Computed values

Ba$_{7}$Sr$_{6}$ [Cm] by r2SCAN meta-GGA -> volume per atom 63 Å3/atom
K$_{2}$LiRhH$_{6}$ [P$\bar{3}$m1] by r2SCAN shifted to the HSE06 gap -> E$_{onset}$ (direct absorption, α = 1/μm) 4.68 eV, theoretical absorption onset energy minus bandgap 0.22 eV, E$_{onset}$ (direct absorption, α = 10/μm) 5.36 eV, direct optical absorption coefficient α at λ = 589 nm 0.00 per μm, theoretical maximum power conversion efficiency of a 0.5 μm thick solar cell from direct absorption 0.0 %
Ta$_{2}$Ru$_{5}$AlB$_{2}$ [P4/mbm], 99Ru Mössbauer parameters by r2SCAN meta-GGA -> average isomer shift relative to Ru metal -0.19 mm/s
Sr$_{2}$Au$_{2}$In [P4/mbm] by r2SCAN meta-GGA -> Fermi-level DOS including spin-orbit effects 0.54 per eV per atom
CaAcAsTe [R3m] by r2SCAN+rVV10 -> electric field gradient (EFG) V$_{zz}$ at arsenic nuclei 1.36 ×10²¹ V/m², electric field gradient asymmetry η at the arsenic nucleus 0.00, absolute value of the nuclear quadrupole coupling constant of arsenic 10.3 MHz, highest-frequency As NQR line 5.13 MHz, electric field gradient (EFG) V$_{zz}$ at tellurium nuclei 0.72 ×10²¹ V/m², electric field gradient asymmetry η at the tellurium nucleus 0.00
AlGeI [Cmcm] by r2SCAN+rVV10 -> average electron effective mass 0.32 m_e
ZrNi2Si2 [P4/nmm] by r2SCAN meta-GGA -> average interband contribution to Im(ε) in the 800–2500 nm range 27
Y$_{2}$TiRh$_{4}$Ge$_{3}$ [P$\bar{4}$m2] by r2SCAN meta-GGA -> ω$_{p}$ 2.92 eV, rms band velocity at the Fermi level 3.39 ×10⁵ m/s, resistivity–mean free path product (ρλ) 20.6 ×10⁻¹⁶ Ω m², minimum unscreened plasma frequency 2.04 eV, ħω_p (max) 3.27 eV, best-axis ρλ 16.5 ×10⁻¹⁶ Ω m²
Mg$_{3}$MnAu$_{4}$ [P4/mmm] by r2SCAN meta-GGA -> net spin moment 0.5 μB per atom
NdAl3B4O12 [#15] by r2SCAN meta-GGA -> electron mass 3° off the c-axis 0.95 m_e, conduction-band effective mass along b 3.0 m_e, electron effective mass m* along a direction tilted 3° from the reciprocal axis a* 7.7 m_e
Ca$_{5}$Mg$_{3}$ [I4/mcm] by r2SCAN meta-GGA -> D(E$_{F}$) 0.90 per eV per atom
SmTbO$_{2}$Se [P3m1] by r2SCAN meta-GGA (remark: 4f levels left out) -> theoretical band-gap energy 2.5 eV